Computed values

Task: estimate the ωB97M-V/SMD//B3LYP-D4 with no outer waters result for aqueous [Cr(C2H3O2)(OH)(H2O)4]⁺ (octahedral, quartet, ligand bound by 1 carboxyl O; ligand, in any protonation state: acetate).
Answer: Wiberg bond index (WBI) for Cr–O(carboxyl) 0.45, chromium–hydroxo Wiberg bond order (WBO) 0.68, smallest Cr–O(water) Wiberg bond index (WBI) 0.24 and largest Cr–water Wiberg bond order 0.35